Computed values

Q: What does r2SCAN+rVV10//rev-vdW-DF2 give for the elementary step CH2NH2* + * → CH2* + NH2* on Ru(10-15) (remark: not checked against measurements)?
A: The reaction energy with each species adsorbed separately is -0.73 eV.

Q: What does rev-vdW-DF2 give for the reaction BH3* → BH2* + H* on Mo(110) precovered with 8.0 O per nm² (1.12 nm² cell) (remark: not checked against measurements; the layer rearranges into a higher form than its reference, and a lower one may exist)?
A: The reaction energy with each species adsorbed separately is -0.19 eV.